First-principles data

Cr3NiNa3S8 [R-3m]; DFT (r2SCAN); nearest-neighbour Ni–S distance 2.32 Å; nearest-neighbour Cr–S distance 2.41 Å; nearest-neighbour Na–S distance 2.81 Å